{"compound": "As1 Cl1 Cu1 Sc1", "space_group": "#160", "method": "DFT (LDA)", "electronic density of states near the Fermi level (within about 0.2 eV) [states/eV per atom]": 0.880, "mean magnitude of the group velocity on the Fermi surface [10⁵ m/s]": 2.687}
{"compound": "Dy1 Fe1 Pd4", "space_group": "#187", "system": "using the DyFeNi4 cell parameters", "method": "LAK", "near-E_F spin polarization [%]": -49.66, "largest single-site spin moment (m_max) [μ_B]": 4.604}
{"compound": "ordered HgS0.75Te0.25", "space_group": "#115", "system": "P-4m2-ordered", "method": "DFT (PBEsol)", "a-axis length [Å]": 4.289, "unit-cell edge length c [Å]": 12.01, "crystal density [g/cc]": 7.710, "mean NN distance [Å]": 2.594}
{"compound": "ordered Mg0.375Zn0.625O", "space_group": "#8", "system": "-2.25% (100) biaxial strain", "method": "DFT (LDA)", "directionally averaged hole effective mass (harmonic mean) [m_e]": 0.695}
{"compound": "Co8 Mo1 Ta2 Ti1", "space_group": "#156", "method": "MACE-MPA-0 (machine-learned potential)", "min. optical phonon freq. at Γ (imag. as negative) [cm^-1]": 72.38}
{"compound": "ordered In0.8Ga0.2P", "space_group": "#160", "method": "PET-MAD-S 1.6 (machine-learned potential)", "formation energy from the elements [eV per atom]": -0.38}
{"compound": "In1 Sb1 Se2 Te1", "space_group": "#160", "system": "using the BiSbSe2Te cell parameters", "method": "LAK", "calculated E_g [eV]": 0.74}
{"compound": "O6 Pb1 Sn2 Sr1", "space_group": "#187", "system": "at p = 1.5 GPa", "method": "DFT (r2SCAN)", "calculated E_g [eV]": 3.11}
{"compound": "HfZrGeO6", "space_group": "P3m1", "method": "CHGNet 0.3.0 (machine-learned potential)", "average volume per atom [A^3/atom]": 10.6}
{"compound": "Ni", "space_group": "#139", "method": "DFT (LDA)", "magnetization M [μ_B/atom]": 0.54, "lab value": "Ni (Fm-3m): saturation moment per atom = 0.605 μB"}
{"compound": "Pb2ZrTiO6", "space_group": "P4mm", "method": "DFT (PBEsol)", "formation energy from the elements [eV per atom]": -2.48}
{"compound": "V3Al2N", "space_group": "P4132", "system": "+1% biaxial strain in the (001) plane", "method": "DFT (r2SCAN)", "electronic density of states near the Fermi level (within about 0.4 eV) [states/eV per atom]": 0.559, "total energy per atom referenced to zero strain [meV/atom]": 2.899, "half-trace of the in-plane stress tensor (compression negative) [GPa]": 3.972}